Computed values

## the (001) surface of antipolar orthorhombic (Pbca) ZrO2, long axis a, bare, lowest termination found
r2SCAN+rVV10 results
remark: not checked against measurements
surface energy: 2.02 J/m²

## the (100) surface of tetragonal (P42/nmc) HfO2, indexed on the primitive cell, with water at a chemical potential of -1.0 eV from a free molecule's energy at 0 K, lowest termination found
r2SCAN+rVV10 results
remark: this method missed its lab check
surface energy: 1.14 J/m²